Simulation summary

* CeOsSi (P4/nmm): r2SCAN modulus of elasticity in shear 46.4 GPa, Young's modulus E 118 GPa, Poisson's ratio 0.27, ρ 9.71 g/cm^3, bulk modulus B 78.7 GPa, universal anisotropy index A^U 2.6